Simulation summary

bare Mo(110), ordered monolayer of the thiol C7H8S (R-SH → RS* + ½ H2, R = benzyl), 4.77 molecules per nm², 2 per cell
functional: optB88-vdW on rev-vdW-DF2 geometries
remark: not checked against measurements; noisy by about 0.05 eV
work function of the bare surface: 4.84 eV